crystal	symmetry	case	method	result
monoclinic Se₆TeZr₂	C2/m, No. 12	-	r²SCAN+rVV10	lowest optical phonon frequency at Γ (imaginary shown as negative) 45.84 cm-1
rhombohedral Al₂AsIn₃Sb₄	R3m, No. 160	at 2 GPa	r2SCAN	lowest optical phonon frequency at Γ (imaginary shown as negative) 27.39 cm-1
tetragonal Mo₂Nb	P4/mmm, No. 123	-	PET-OMat-S (machine-learned potential)	lowest optical phonon frequency at Γ (imaginary shown as negative) 92.24 cm-1
cubic Ni₂Y	Fd-3m, No. 227	-	r2SCAN	lowest optical phonon frequency at Γ (imaginary shown as negative) 128.9 cm-1
orthorhombic AgAl₂CaZn	Imm2, No. 44	-	PBEsol	lowest optical phonon frequency at Γ (imaginary shown as negative) 89.84 cm-1; total EPC strength λ 0.401; mean free path of electrons at 300 K 9.434 nm
D022 Al₃Ta	I4/mmm, No. 139	-1.5% biaxial strain in the (100) plane	PET-OMat-S (machine-learned potential)	lowest optical phonon frequency at Γ (imaginary shown as negative) 173.9 cm-1
orthorhombic AlGa₄P₄Sb	Imm2, No. 44	-1% biaxial strain in the (001) plane	r2SCAN	lowest optical phonon frequency at Γ (imaginary shown as negative) 66.96 cm-1
Cu3AsS4	P-43m	+2.4% biaxial strain in the (001) plane, other dimensions held	PET-OMAD-S (machine-learned potential)	lowest optical phonon frequency at Γ (imaginary shown as negative) 78.43 cm-1
tetragonal VW₇	P4/mmm, No. 123	-	PBEsol	lowest optical phonon frequency at Γ (imaginary shown as negative) 130.6 cm-1; phonon resistivity ρph perpendicular to c at T = 300 K 4.645 μΩ cm; phonon-limited resistivity along the c axis at 300 K 5.021 μΩ cm; total EPC strength λ 0.206; mean free path of electrons at 300 K 21.69 nm
monoclinic Ag₂BiTe₄Y	P2/m, No. 10	on the lattice of Na2YBiTe4	r2SCAN	lowest optical phonon frequency at Γ (imaginary shown as negative) -31.95 cm-1
rhombohedral N₄Sn₃	R-3m, No. 166	-	WC	lowest optical phonon frequency at Γ (imaginary shown as negative) -83.17 cm-1
PbSnSe2	R3m	-	revPBE0	lowest optical phonon frequency at Γ (imaginary shown as negative) 35.59 cm-1
tetragonal Al₂CaTe₄	P4/nbm, No. 125	-	SevenNet-l3i5 (machine-learned potential)	lowest optical phonon frequency at Γ (imaginary shown as negative) 40.81 cm-1
trigonal C₅Si₂Ta₂Zr	P3m1, No. 156	on the lattice of Ta2TiSi2C5	PET-MAD-S 1.6 (machine-learned potential)	lowest optical phonon frequency at Γ (imaginary shown as negative) 51.33 cm-1
27R-CSi	-	-	MACE-MPA-0 (machine-learned potential)	lowest optical phonon frequency at Γ (imaginary shown as negative) 93.07 cm-1
In2Bi2Se5	P-3m1	-4.5% biaxial strain in the (0001) plane	SevenNet-0+D3(BJ) (machine-learned potential)	lowest optical phonon frequency at Γ (imaginary shown as negative) 19.82 cm-1